isolated neutral B–Lu atom pair, lowest-energy electronic state found by scalar-relativistic r2SCAN => highest occupied orbital energy (0.45 Å apart) -5.29 eV, highest occupied orbital energy (0.5 Å apart) -4.91 eV, highest occupied orbital energy (0.6 Å apart) -4.41 eV, highest occupied orbital energy (0.7 Å apart) -4.20 eV, highest occupied orbital energy (0.8 Å apart) -4.19 eV, highest occupied orbital energy (0.9 Å apart) -4.29 eV